Calculated properties

PET-OMAD-S (machine-learned potential) predicts that rhombohedral Ga4 N1 P3 [R3m] has a min. optical phonon freq. at Γ (imag. as negative) of 60.75 cm-1.